First-principles data

Formula, Symmetry, Functional, "Optical dielectric constant (real part, 633 nm)", Imaginary relative permittivity (2nk) at 633 nm
orthorhombic InNiCa, "Pnma, #62", r²SCAN, -4.1, 14
tetragonal AlTaRu2, "P4/mmm, #123", r²SCAN, 22, 17
tetragonal Zn3PdCa2Ge4, "P-4m2, #115", r²SCAN, 0.39, 14
tetragonal Al3ZnAc, "I4mm, #107", r²SCAN, 2.0, 30